{"compound": "dissociation of adsorbed CH3OH into adsorbed CH2OH and H on F-precovered Mo(110) (10.7 F atoms per nm²)", "system": "1.12 nm² surface supercell", "method": "harmonic transition-state theory on optB88-vdW//rev-vdW-DF2", "remark": "the same calculation in rev-vdW-DF2 missed its lab check on clean surfaces' barriers; the layer rearranges into a lower form than its reference; the layer has a lower arrangement that the search missed; the barrier may be too high, as the path starts above the reactants' lowest state; counts from the reactant's rearranged layer; the top may be too high, as its layer is in a higher form than the reactant's", "base-10 logarithm of the forward reaction rate constant in s⁻¹ at 200 °C": 0.8, "base-10 logarithm of the forward reaction rate constant in s⁻¹ at 300 °C": 2.9, "base-10 logarithm of the forward reaction rate constant in s⁻¹ at 400 °C": 4.4}
{"compound": "HCN* → CH* + N* on Co(0001)", "method": "optB88-vdW//rev-vdW-DF2", "remark": "not checked against measurements", "reaction energy relative to isolated adsorbed species, without coadsorbate interactions [eV]": -0.06}
{"compound": "α-quartz SiO2", "space_group": "P3221", "system": "P on Si's site next to interstitial O, charge +1, C1 symmetry, local vibrational mode: the 2nd highest of 2, shared by the defect's P and O, in a phonon gap", "method": "DFT-r2SCAN", "remark": "its lab check passed, but had no case like this", "harmonic wavenumber shift Δν on substituting ¹⁸O for ¹⁶O at the defect's oxygen site [cm^-1]": -17.3, "isotopic shift in harmonic frequency on substituting ¹⁸O for ¹⁶O at a site 1.47 Å from the defect's O [cm^-1]": -18.7}
{"compound": "reaction intermediate of TaBr5 + AlH3 → TaHBr4 + AlH2Br (ligand exchange, gas phase)", "system": "singlet state, old and new bonds both present", "method": "r2SCAN-D4//ωB97X-D3(BJ)", "remark": "not checked against measurements", "enthalpy relative to the separated reactants at 298 K [kJ mol⁻¹]": -129.4}
{"compound": "Si-O scission by HF with HOAc (aqueous, SiO2 modeled as the cluster Si(OH)2F-OSiH3)", "system": "associative reaction path, 1 M etchant as a preformed complex, 3 added explicit waters", "method": "PBE0-D3(BJ)/SMD//B3LYP-D4", "remark": "this method missed its lab check; the change with temperature is unreliable", "log10 of the pseudo-first-order Eyring rate constant per bond in s⁻¹ at 80 °C and 1 mol/L preassociated etchant": 4.9}
{"compound": "HfSiO4", "space_group": "I41/amd", "system": "P on Si's site, charge -2, spin 1/2, about C1 symmetry, nucleus: P with 3 O at 1.66 to 1.80 Å and 1 Si at 2.44 Å, part of the defect and with the most spin", "method": "DFT-HSE06", "remark": "this charge is never the stable one", "Voronoi atomic spin population ρ [electrons]": 0.512, "l = 0 projected spin population in the atom's PAW sphere [electrons]": 0.088, "p-projected spin magnetization within the atom's PAW sphere [electrons]": 0.253, "atomic d spin population ρ_d (PAW sphere) [electrons]": 0.027}
{"compound": "a free-standing (101) film of 5 cation layers cut from tetragonal (P42/nmc) HfO2", "system": "indexed on a 3.6 × 3.6 × 5.2 Å cell, 1×2 cell, bare", "method": "PBEsol on r2SCAN+rVV10 geometries", "remark": "not checked against measurements; it may have no barrier to the lower form; only metastable", "specific surface energy (mean of both faces) [J m⁻²]": 1.22, "energy with respect to the bulk monoclinic (P21/c) phase [meV per cation]": 476.3, "magnitude of the vacuum potential step across the slab [eV]": 0.01}
{"compound": "Rh(111) with 1.0 F per nm² on its terrace", "system": "etch step *RhF + *F → RhF2(g) (the Rh is an adatom, and takes F from the terrace), 0.99 nm² cell", "method": "r2SCAN+rVV10", "remark": "not checked against measurements; r2SCAN+rVV10's magnetism here may be an artefact", "surface reaction energy before product desorption [eV]": -0.37}